Computed values

| Formula | Space group | Case | Functional | Remark | Result |
|---|---|---|---|---|---|
| ordered NaLaS₀.₅Se₁.₅ | #156 | - | PBEsol | - | calculated Eg (direct) 2.208 eV |
| Cu1 Hf1 In1 Ni1 | #216 | - | PBEsol | - | cell volume per atom 15.2 Å3/atom |
| L21 TiCu₂Al | - | uniaxial [110] strain of -1.5% | vdW-DF2 | - | DOS near EF (about ±0.2 eV) 0.481 states/eV per atom; average Fermi velocity 4.406 10⁵ m/s; ΔE vs. the undeformed cell 0.966 meV/atom; uniaxial normal stress (compression negative) -1.552 GPa |
| Ti7GaN2 | Fm-3m | - | SevenNet-0 (machine-learned potential) | - | B0 124 GPa |
| Nb1 Sn2 Te6 | #12 | - | PBEsol+DMFT | - | calculated band gap 0.00 eV |
| Ag1 As1 Bi1 Li1 O6 | #146 | - | HSE06 | doubtful | orientationally averaged effective hole mass (harmonic average) 2.332 m_e |
| C1 Ti1 W1 | #109 | - | HSE06 | - | E_form -0.48 eV atom⁻¹ |
| ordered MoSe₀.₅Te₁.₅ | #6 | uniaxial [100] strain of -3% | HSE06+D3(BJ) | - | cell volume per atom 22.4 Å3/atom |
| Li2TlAsI6 | R-3 | +2% uniaxial strain along [0001] | r²SCAN | - | calculated Eg (direct) 2.275 eV |
| Fe5 Mn1 P1 | #123 | - | PET-OMat-S (machine-learned potential) | - | lowest Γ-point phonon frequency excluding acoustic modes (imaginary reported as negative) 54.69 cm^-1 |
| AgAlS₂ (silver thioaluminate) | #156 | under biaxial strain of -1% in the (101̄0) plane | PET-OMAD-S (machine-learned potential) | - | lowest Γ-point phonon frequency excluding acoustic modes (imaginary reported as negative) 52.87 cm^-1 |
| Pt1 Rh1 V1 W1 | #47 | - | GAM | - | transverse wave speed cT in a polycrystalline solid 3.214 km/s; θD from elastic constants 434.9 K |
| PdGe | P213 | at 5 GPa | r²SCAN | - | cell parameter a 4.951 Å; density 9.800 g/cc; average nearest-neighbor distance 2.621 Å; shortest Pd nearest-neighbour distance 2.621 Å; longest Pd–neighbour distance in the first coordination sphere 3.062 Å; relative change in volume ΔV/V0 -3.428 % |
| F1 Ga1 Mo1 O4 | #129 | pressure: 8 GPa | GW (G0W0 from HSE06) | - | calculated Eg (direct) 6.149 eV |
| CdI2-type titanium(IV) telluride | - | - | LDA+SOC | - | DOS near EF (about ±0.2 eV) 0.532 states/eV per atom; average Fermi velocity 3.791 10⁵ m/s |
| Rb2HgBr3Cl | Cm | on the lattice of K2HgBr3Cl | PBEsol | - | calculated band gap 1.94 eV |
| Ge1 Mo1 Nb1 Ti1 | #99 | - | PBEsol | - | ρ(300 K) 26.2 μΩ·cm |
| Ca1 Cl4 Pb1 | #123 | - | HSE06+BSE | - | refractive index at λ = 589 nm from the Bethe–Salpeter equation 2.202 |
| Cs2 K2 P2 Zn1 | #166 | - | LDA | - | cell volume per atom 35.0 Å3/atom |
| Mg2 O3 S1 Zr1 | #8 | - | LDA | - | CBM effective mass 0.51 m_e |
| Bi1 O5 V1 | #15 | under biaxial strain of +0.75% in the (001) plane | LDA | - | ΔE vs. the undeformed cell 0.358 meV/atom; avg. in-plane stress (+ = tension) 0.520 GPa |
| N2 Nb1 Zr1 | #12 | - | HSE06 | - | cell volume per atom 11.2 Å3/atom |
| La1 Sn1 Zn1 | #129 | - | optB86b-vdW | - | E_form -0.61 eV atom⁻¹ |
| N1 Ti1 V2 | #129 | - | WC | - | DOS near EF (about ±0.2 eV) 0.774 states/eV per atom |